formula; system; method; remark; Eth (thermochemical, 0 K) [eV]
dissociative ionization of gas-phase GeBr4 by electron impact to give GeBr3⁺ + Br + 2e⁻; -; PBE0-D3(BJ)//ωB97X-D3(BJ); not checked against measurements; 11.16
dissociative electron ionisation of an isolated TiF2(OH)2 molecule into TiF2(OH)⁺, neutral OH and 2 outgoing electrons; -; ωB97M-V//ωB97X-D3(BJ); not checked against measurements; 13.11
gas-phase dissociative electron attachment e⁻ + Rh(iPr-amd) → Rh⁻ + iPr-amd; iPr-amd: N,N'-diisopropylacetamidinato; r2SCAN-D4//ωB97X-D3(BJ); "not checked against measurements; a ground state's spin is unsure; an atom's spin-orbit lowering may be too small"; 1.97
reaction GeF4(py)(g) + e⁻ → GeF4⁻(g) + C5H5N(g); py: pyridine; B2GP-PLYP-D3(BJ)//ωB97X-D3(BJ); not checked against measurements; -0.55
gas-phase ion-pair formation e⁻ + WCp(NO) → WCp⁺ + NO⁻ + e⁻; -; r2SCAN-D4//ωB97X-D3(BJ); "not checked against measurements; a ground state's spin is unsure"; 10.21
the gas-phase dissociative ionization e⁻ + V(NEtMe) → V⁺ + NEtMe + 2 e⁻; -; CCSD(T)//ωB97X-D3(BJ); not checked against measurements; 9.84
gas-phase dissociative electron attachment e⁻ + GeH2(NMe3) → GeH(NMe3) + H⁻; -; ωB97M-V//ωB97X-D3(BJ); not checked against measurements; 2.26
gas-phase dissociative ionization e⁻ + YCl2(NEtMe) → YCl2 + NEtMe⁺ (rearranged) + 2 e⁻; -; PBE0-D3(BJ)//ωB97X-D3(BJ); not checked against measurements; 8.94